DFT results

ZrMo7 [P4/mmm], (113) surface
functional: r2SCAN
E_vac − E_F: 4.13 eV

chalcopyrite MgSiAs2 [I-42d]
functional: r2SCAN
lattice contribution to the thermal conductivity at 300 K, maximized over direction (Boltzmann equation, r2SCAN functional): 21.37 W/m-K
increase in κ_L from natural abundance to isotopically pure at 300 K in r2SCAN: 1.1 %

DySbTe3 [R3m]
functional: r2SCAN+rVV10
bulk modulus B_0: 32 GPa

Hf3AlC [#63]
functional: r2SCAN+rVV10
density: 11.12 g cm⁻³
signed distance to the hull of all other phases (positive above): -9 meV per atom
cohesive energy: 7.03 eV/atom
N(E_F): 0.48 per eV per atom

chalcopyrite lithium indium telluride
functional: r2SCAN
E_f: -0.78 eV/atom

(110) pseudobrookite-type cobalt dititanate surface
functional: PBEsol
surface energy per unit area: 0.79 J m-2

thulium orthoferrite [#62]
functional: r2SCAN
G: 91 GPa
Young's modulus: 236 GPa

LaPd2In [#194]
functional: phonons alone in r2SCAN, at 300 K
r2SCAN electron mean free path at 300 K, including any spin-orbit correction: 7.3 nm
phonon-limited electrical resistivity at 300 K (r2SCAN, including any spin-orbit correction): 20.04 uOhm cm

ordered Ge0.5Si0.5O2 [#82]
functional: DD-r2SCANH with spin-orbit coupling
calculated bandgap: 9.63 eV

RhGe [Pnma]
functional: r2SCAN
density: 9.65 g cm⁻³
signed distance to the hull of all other phases (positive above): -58 meV per atom
cohesive energy: 5.22 eV/atom
N(E_F): 0.46 per eV per atom
experiment: density = 9.7 g/cm³ (calculated from X-ray cell)

Ag2BeSiTe4 [#82]
functional: Boltzmann equation in the hybrid HSE06
wave-like tunneling fraction of κ_L at 300 K from the Boltzmann transport equation with HSE06: 4.86 %
ratio of largest to smallest principal lattice thermal conductivity at 300 K from the phonon Boltzmann equation at the HSE06 level: 1.16
min. principal κ_L (300 K, BTE, HSE06): 1.68 W/m-K
HSE06 mean relative line width of the phonon modes at 300 K from the Peierls-Boltzmann equation: 2.57 %
average lattice thermal conductivity at 300 K (HSE06): 1.9 W/m-K

Ba4Nb2WO12 [#160]
functional: an optimally tuned hybrid (PBE-based)
tuned short-range exact-exchange admixture: 23.0 %
⟨r²⟩ − ⟨r⟩² of the Wannier function used for tuning: 1.44 Å²

octalithium plumbate [#148]
functional: r2SCAN
E_f: -1.85 eV/atom

Al2Ge2O7 [C2/c]
functional: PBEsol
calculated minimum direct band gap: 3.53 eV
calculated band gap with SOC: 3.53 eV

wurtzite GaP [P63mc]
functional: TASK
calculated E_g^dir − E_g (TASK): 0.00 eV

PrZnSn [Pnma]
functional: r2SCAN, with independent particles
film k at 193 nm: 2.24
index of refraction of the film at 193 nm: 0.91
absorber thickness for OD = 3 at λ = 193 nm: 50 nm

Mn3Fe [Pmmm]
functional: G₀W₀@PBEsol
τ_e at 2 eV (G₀W₀, PBEsol starting point): 2.5 fs
inelastic mean free path λ for electrons at 2 eV from one-shot GW with a PBEsol starting point: 0.6 nm
inelastic mean free path λ for electrons at 5 eV from one-shot GW with a PBEsol starting point: 0.9 nm
hole lifetime at 2 eV (G0W0 on PBEsol): 2.7 fs
hole IMFP at 2 eV from PBEsol-based G0W0: 0.5 nm
ratio of majority-spin to minority-spin electron inelastic mean free paths at 2 eV (G0W0 on PBEsol): 3.2

BaCu2O2 [I41/amd]
functional: HSEsol
calculated minimum direct band gap: 2.49 eV
calculated band gap with SOC: 2.45 eV
density: 6.15 g cm⁻³
signed distance to the hull of all other phases (positive above): -36 meV per atom

V3O6(AsO4) [#2]
functional: r2SCAN+U
net spin moment: 0.00 Bohr magnetons per atom

Sc8ZrN6 [#148]
functional: r2SCAN
ρ_0λ: 21.1 10⁻¹⁶ Ω m²
ρ_0λ along the optimal transport axis: 15.5 10⁻¹⁶ Ω m²
resistivity scaling figure of merit ρ_0 × λ (worst axis): 79.9 10⁻¹⁶ Ω m²
spin polarization P of the electric current (P < 0 for minority spin): 0.00 %

YScSe3 [#62], temperature: 300
functional: HSE06
lattice thermal conductivity along the c axis at 300 K (BTE, HSE06): 1.24 W/m-K

Pt3Pb2Te2 [#166]
functional: r2SCAN
volume: 23.9 Å³ per atom

Nd3AsSe2 [#71], gap: HSE06, wavelength: 193, period: 100, width: 30, height: 150
functional: r2SCAN+rVV10, with independent particles
index of refraction of the film at 193 nm: 2.08
film k at 193 nm: 2.02

Cs2Hf2O5 [#12]
functional: r2SCAN0
remark: without LO-TO splitting
maximum zone-center phonon frequency (no LO-TO splitting): 808 1/cm